When Ca2N (#166) is calculated with DFT-r2SCAN, the high-energy cut-off of the phonon spectrum is 59 meV.

We ran DFT-r2SCAN on LaAuSb2 (P4/nmm) and found that its high-energy cut-off of the phonon spectrum is 19 meV.

We ran PBEsol + SOC on Hf2NbTe2 (#139) and found that its high-energy cut-off of the phonon spectrum is 28 meV.

When LuCuIn (#189) is calculated with DFT-r2SCAN, the high-energy cut-off of the phonon spectrum is 26 meV.

We ran DFT-r2SCAN on LaGe5 (#71) and found that its high-energy cut-off of the phonon spectrum is 28 meV.

When Heusler Ni2ZnGe is calculated with DFT-r2SCAN, the high-energy cut-off of the phonon spectrum is 31 meV.

We ran DFT-r2SCAN on Sc3MgO (#221) and found that its high-energy cut-off of the phonon spectrum is 51 meV.

We ran PBEsol + SOC on La3Te4 (#220) and found that its high-energy cut-off of the phonon spectrum is 17 meV.

When ThSi (#62) is calculated with DFT-r2SCAN, the high-energy cut-off of the phonon spectrum is 35 meV.

When BaIrCuAl5 (#44) is calculated with PBEsol + SOC, the high-energy cut-off of the phonon spectrum is 54 meV.

We ran DFT-r2SCAN on D03 PrMg3 and found that its high-energy cut-off of the phonon spectrum is 29 meV.

We ran PBEsol + SOC on HfTiB4 (P6/mmm) and found that its high-energy cut-off of the phonon spectrum is 110 meV.

When HoB2C2 (#127) is calculated with DFT-r2SCAN, the high-energy cut-off of the phonon spectrum is 170 meV.

When SrPt4Ge12 (Im-3) is calculated with DFT-r2SCAN, the high-energy cut-off of the phonon spectrum is 28 meV.

When La10Sn4O3 (#139) is calculated with DFT-r2SCAN, the high-energy cut-off of the phonon spectrum is 45 meV.

When YAg2Si2 (#139) is calculated with DFT-r2SCAN, the high-energy cut-off of the phonon spectrum is 61 meV.

We ran DFT-r2SCAN on Y2PdPt3Al2 (#156) and found that its high-energy cut-off of the phonon spectrum is 38 meV.

We ran DFT-r2SCAN on BaNiGe (#62) and found that its high-energy cut-off of the phonon spectrum is 39 meV.

We ran DFT-r2SCAN on Sr2PdPt2 (#71) and found that its high-energy cut-off of the phonon spectrum is 24 meV.

When ZrB12 (Fm-3m) is calculated with DFT-r2SCAN, the high-energy cut-off of the phonon spectrum is 140 meV.

When electrons in InAl2N3 (Cmc21) is calculated with PBEsol on HSE06 bands, the high-energy cut-off of the phonon spectrum is 105 meV.

When Cu2AlS3 (#44) is calculated with DFT-r2SCAN, the high-energy cut-off of the phonon spectrum is 56 meV.

When HfRuPtZn (#216) is calculated with DFT-r2SCAN, the high-energy cut-off of the phonon spectrum is 27 meV.

When ScZr3N4 (#221) is calculated with DFT-r2SCAN, the high-energy cut-off of the phonon spectrum is 67 meV.

When Zr4InSnC2 (P-6m2) is calculated with DFT-r2SCAN, the high-energy cut-off of the phonon spectrum is 71 meV.

We ran DFT-r2SCAN on ThRh2B2C (I4/mmm) and found that its high-energy cut-off of the phonon spectrum is 150 meV.

When p-type transport in In7AlP8 (#216) is calculated with PBEsol on HSE06 bands + SOC, the high-energy cut-off of the phonon spectrum is 50 meV.

When PrPt3B (#99) is calculated with DFT-r2SCAN, the high-energy cut-off of the phonon spectrum is 72 meV.

We ran PBEsol on HSE06 bands on electron carriers in spinel MgCo2O4 and found that its high-energy cut-off of the phonon spectrum is 86 meV.

When Sc3Ir2PdSn3 (#189) is calculated with DFT-r2SCAN, the high-energy cut-off of the phonon spectrum is 36 meV.

When BaIrGe3 (#107) is calculated with PBEsol + SOC, the high-energy cut-off of the phonon spectrum is 30 meV.

We ran DFT-r2SCAN on TiNbCu4 (#71) and found that its high-energy cut-off of the phonon spectrum is 37 meV.